formula; space group; theory; ΔEf [eV/atom]; expt.
Sc2O2BrCl; Pmm2; r²SCAN+rVV10; -3.20; -
Tl2BaMo2O8; R-3m; r2SCAN; -2.17; -
Tl2SiSe3; P-1; r²SCAN+rVV10; -0.55; -
CdS (cadmium sulphide); P6_3mc; r²SCAN+rVV10; -0.78; CdS (hexagonal, P63mc): formation enthalpy -161.9 kJ/mol
CuMoO4 (copper molybdate); P-1; r2SCAN; -1.62; formation enthalpy -225 kcal/mol (298 K)
InTe2Se; P2_1/m; r²SCAN+rVV10; -0.29; -
CaAgPO4; Cmcm; r2SCAN; -2.40; -
ZrSnO4; I-4m2; r2SCAN; -2.72; -